{"compound": "NaSrPaO4", "space_group": "Imma", "method": "r²SCAN", "conduction-band effective mass [m₀]": 7.70}
{"compound": "Tl₂VBr₄F₂", "space_group": "I4/mmm, tetragonal", "method": "r2SCAN+U+rVV10 shifted to the HSE06 gap", "long-wavelength refractive index": 2.15, "ion-clamped dielectric constant": 4.61, "index of refraction at 589 nm": 2.29, "birefringence Δn at long wavelengths": 0.094, "Δn(589 nm)": 0.138, "photon energy at which the direct absorption coefficient reaches 1 μm⁻¹ [eV]": 2.27}
{"compound": "SrPtCuAl₅", "space_group": "Imm2, orthorhombic", "method": "r²SCAN", "mean net atomic charge of Sr from Bader analysis [e]": 1.36, "mean net atomic charge of Pt from Bader analysis [e]": -4.25, "mean net atomic charge of Cu from Bader analysis [e]": -2.78, "mean net atomic charge of Al from Bader analysis [e]": 1.14}
{"compound": "Cs3TiF7", "space_group": "P4/mbm", "method": "r²SCAN", "mean net atomic charge of Cs from Bader analysis [e]": 0.93, "mean net atomic charge of Ti from Bader analysis [e]": 2.53, "mean net atomic charge of F from Bader analysis [e]": -0.76}